NbMo₃Se₄Te₄ (space group P3m1), In at the Mo position (In_Mo) (next to 6 Se), substitution level 1/9
functional: r2SCAN
electronic DOS in a window of about ±0.4 eV centered on the Fermi energy: 0.472 states/eV per atom

Mg-Rh-Ni compound MgRh₂Ni (space group I4̄m2), neutral Mg on the Ni site (Mg_Ni), 32-atom host supercell
functional: WC
electronic DOS in a window of about ±0.4 eV centered on the Fermi energy: 1.074 states/eV per atom

Pd13Cu3 (space group Amm2), neutral Cu vacancy (next to 1 Cu and 11 Pd), 32-atom cell
functional: r2SCAN+D3(BJ)
electronic DOS in a window of about ±0.4 eV centered on the Fermi energy: 1.384 states/eV per atom

Ti2NbRuAl4 (space group Pmmm)
functional: SOGGA
electronic DOS in a window of about ±0.4 eV centered on the Fermi energy: 0.648 states/eV per atom

Ge9Si2C (space group P3m1), neutral Ge vacancy (site 7 of 9), 48-atom cell
functional: PBEsol
electronic DOS in a window of about ±0.4 eV centered on the Fermi energy: 0.140 states/eV per atom

Ni-Al compound Ni₅Al (space group P6̄2m), Sn at the Al position (Sn_Al), substitution level 1/6
functional: PBEsol
electronic DOS in a window of about ±0.4 eV centered on the Fermi energy: 1.423 states/eV per atom
spin polarization ratio near the Fermi energy: -17.66 %
net magnetic moment of the simulation cell (spin only): 5.107 μB
max. atomic spin moment ms: 0.221 μB

potassium copper fluoride (space group Pm3̄m), neutral vacancy on the Cu sublattice (V_Cu), 40-atom host supercell
functional: r2SCAN
electronic DOS in a window of about ±0.4 eV centered on the Fermi energy: 0.310 states/eV per atom

Sc-Cu-Ga compound Sc₃Cu₂Ga₃ (space group Cmcm), Sn at the Ga position (Sn_Ga) (10-fold site), substitution level 1/18
functional: PBEsol
electronic DOS in a window of about ±0.4 eV centered on the Fermi energy: 0.662 states/eV per atom